Q: What does HSE06-D3//r2SCAN+rVV10 give for SiMe3Cl adsorbed on bare Ge(100), with buckled dimers (p(2×2)) (coverage 0.78 per nm², intact) (remark: the same calculation in r2SCAN+rVV10 missed its lab check)?
A: The adsorption energy (negative if bound) is -0.74 eV.